Computed values

Ag1 B1 Cs2 F6 in P4/nbm, tetragonal by HSEsol → calculated minimum direct energy gap 3.13 eV, density 4.41 g cm⁻³, decomposition energy (negative if stable) 24 meV atom⁻¹
Bi1 Li1 Se2(110) slab in Fd-3m, cubic by r2SCAN+rVV10 → surface energy 0.49 J/m^2
Hg1 I2 Zn1 in I-4m2, tetragonal by r2SCAN meta-GGA → shear modulus G 6 GPa, Young's modulus 15 GPa
Ba2 Sb2 Te5 in Pbam, orthorhombic by r2SCAN meta-GGA → heat of formation -1.01 eV/atom
Cr1 Mo1 N5 Sc2 in P3m1, trigonal by r2SCAN meta-GGA → volume 10.1 Å3/atom
Ca1 Cd1 O3 Te1 V1 in P21, monoclinic by r2SCAN+rVV10 → volume 17.5 Å3/atom
Cu1 O2 V1 in R-3m, rhombohedral by r2SCAN meta-GGA → calculated minimum direct energy gap 0.30 eV
I6 Li2 Tc1 in P-31m, trigonal by r2SCAN meta-GGA → maximum local moment m_max 2.21 Bohr magnetons, μ_0M_s 0.00 T, energy advantage of parallel spin alignment over the best alternative arrangement -30.6 meV per magnetic atom